compound & case & theory & nearest-neighbour Al_ads–Co_surf distance [angstrom] & d$_{min}$(Al_ads-Al_surf) [angstrom] & nearest-neighbour H_ads–Co_surf distance [angstrom] & Al-N bond length of the adsorbed species [angstrom] & max. C-N bond length (adsorbate) [angstrom] & max. Al-H bond length (adsorbate) [angstrom] \\
\hline
AlH$_3$(N(CH$_3$)$_3$) adsorbed on the Al/Co-terminated (110) surface of CoAl, precovered with 3.3 CH$_2$CHCH$_2$/nm² & surface cell area 0.91 nm² & rev-vdW-DF2 & 2.37 & 2.62 & 1.56 & 2.10 & 1.49 & 1.81 \\